First-principles data

[TM] Hg4SSe3 in Pmm2, selenium-site arsenic (site 1 of 2), 1 in every 12 substituted (remark: doubtful: it includes the strain energy of another functional's geometry): substitution energy = 1.14 eV
[PBEsol] (11-20) PdPt surface in P-6m2, 6.8 Å thick film: surface energy σ = 2.09 J m⁻²
[OFR2] NbCo3Al2 in P4/mmm, Ge substituting for Al, 1 in 8: density of states within about 0.4 eV of the Fermi energy = 0.537 states/eV per atom
[PBEsol] Bi6Sn3SbAs2 in C2/m: atomic volume = 29.2 Å³/atom
[r²SCAN] PbCsSb in Cmc21: atomic volume = 43.9 Å³/atom
[HSE06] Ge4SSe2Te in Pm, freestanding sheet, 3-layer slab: computed VBM–CBM gap = 1.39 eV
[r²SCAN] PuRb2O2Br4 in C2/m: magnetic moment = 0.22 μ_B/atom
[r²SCAN+rVV10] (100) VP surface in I41md, 14.1 Å thick film: work function Φ = 4.85 eV
[PBEsol] SrNiGe2 in R-3m, neutral Ge-on-Ni antisite, 32-atom cell: density of states within about 0.4 eV of the Fermi energy = 0.329 states/eV per atom
[EV93] CdBa2B2O6, film, in (100) orientation,, about 8 Å thick, with calcium in place of the outermost barium: E_vac − E_CBM = 2.28 eV
[EAM (force field)] Al2Cu4Ni in R3m: GH = 22.13 GPa, Hill-averaged Young's modulus = 60.73 GPa, elastic tensor component C11 = 114.9 GPa, elastic tensor component C12 = 60.84 GPa, elastic tensor component C13 = 52.89 GPa, elastic tensor component C33 = 153.9 GPa
[PBEsol] Ru2Co2NiAl5, (11-20) film, about 8 Å thick (on the ordered crystal's own axes), with Cu for the outermost Al: average nearest-neighbour interatomic distance = 2.442 Å, thickness d from the bottommost to the topmost atom = 6.354 Å, dNN between a substituted site and the rest of the film = 2.452 Å
[mBJ] TiSi4C5 in Cm, silicon-site phosphorus (site 4 of 4), 1 in every 12 substituted: largest atomic spin magnetic moment = 0.239 Bohr magnetons
[PET-OMat-S (machine-learned potential)] Fe2CoPd3 in P4/mmm, (110) surface, 7.5 Å film: surface energy σ = 1.83 J m⁻²
[HSE06] InPdPtLa, film, in (10-10) orientation,, thickness: approx. 8 Å: computed VBM–CBM gap = 0.00 eV
[PBEsol] Pt7NiSi8 in Pm, Au substituting for Pt (site 7 of 7), 1 in 14: substitution energy = 1.81 eV